Computed values

PET-OMat-S (machine-learned potential) gives Ta2NbN3 (space group P-6) (-1.2% biaxial strain in the (0001) plane) an E_strain of 6.705 meV atom⁻¹ and a mean in-plane normal stress in the tension-positive convention of -7.870 GPa. PBE+D3(BJ) gives chalcopyrite CuInSe2 (-1% uniaxial strain along [001]) an E_strain of 0.137 meV atom⁻¹ and a uniaxial stress (tension positive) of -0.323 GPa. DFT-PBE predicts that ScZnAlO4 (space group R3m) (+2% biaxial strain in the (0001) plane) has an E_strain of 7.490 meV atom⁻¹ and a mean in-plane normal stress in the tension-positive convention of 5.177 GPa. DFT-PBE predicts that ReO3-type WO3 (-3% biaxial strain in the (110) plane, other dimensions held) has an E_strain of 48.15 meV atom⁻¹ and a mean in-plane normal stress in the tension-positive convention of -19.11 GPa. DFT-PBE gives ZnSiO3 (space group Ibam) (-1.5% biaxial strain in the (001) plane) an E_strain of 3.061 meV atom⁻¹ and a mean in-plane normal stress in the tension-positive convention of -2.014 GPa. PET-OMat-S (machine-learned potential) gives Cu3In4 (space group I4/mmm) (+3% biaxial strain in the (100) plane, other dimensions held) an E_strain of 11.49 meV atom⁻¹ and a mean in-plane normal stress in the tension-positive convention of 2.777 GPa. DFT-PBE gives Mg2Zn3O5 (space group Cm) (-0.5% biaxial strain in the (001) plane) an E_strain of 0.315 meV atom⁻¹ and a mean in-plane normal stress in the tension-positive convention of -0.717 GPa. SevenNet-0+D3(BJ) (machine-learned potential) gives PbCd5S3Se3 (space group Cm) (+2.25% shear strain between [100] and [010]) an E_strain of 0.191 meV atom⁻¹ and a σ_shear of 0.108 GPa. DFT (r2SCAN) predicts that Pb4S3Se (space group Pmmm) (-3.6% biaxial strain in the (001) plane) has an E_strain of 25.35 meV atom⁻¹ and a mean in-plane normal stress in the tension-positive convention of -4.312 GPa. DFT (LDA) predicts that Ge3N4 (space group P31c) (-2.4% biaxial strain in the (0001) plane) has an E_strain of 16.64 meV atom⁻¹ and a mean in-plane normal stress in the tension-positive convention of -9.403 GPa. PET-OMAD-S (machine-learned potential) gives PtNi3Si4 (space group R3) (-4.5% biaxial strain in the (0001) plane) an E_strain of 23.48 meV atom⁻¹ and a mean in-plane normal stress in the tension-positive convention of -6.429 GPa. RPBE predicts that GePbCSn (space group P3m1) (+3% biaxial strain in the (0001) plane, other dimensions held) has an E_strain of 15.93 meV atom⁻¹ and a mean in-plane normal stress in the tension-positive convention of 3.003 GPa. vdW-DF-cx predicts that TiCo (space group Pm-3m) (+1.5% biaxial strain in the (001) plane) (remark: doubtful) has an E_strain of 2.421 meV atom⁻¹ and a mean in-plane normal stress in the tension-positive convention of 2.057 GPa. rev-vdW-DF2 gives Bi3SbTe6 (space group R3m) (-1.5% biaxial strain in the (0001) plane) an E_strain of 3.233 meV atom⁻¹ and a mean in-plane normal stress in the tension-positive convention of -0.961 GPa. PET-OMAD-S+D3(BJ) (machine-learned potential) predicts that Bi3AlO6 (space group R3) (+1.5% biaxial strain in the (0001) plane) has an E_strain of 3.531 meV atom⁻¹ and a mean in-plane normal stress in the tension-positive convention of 2.919 GPa. PET-MAD-S 1.6 (machine-learned potential) gives Be3ZnO4 (space group I-42m) (+1.5% biaxial strain in the (001) plane) an E_strain of 2.854 meV atom⁻¹ and a mean in-plane normal stress in the tension-positive convention of 3.789 GPa.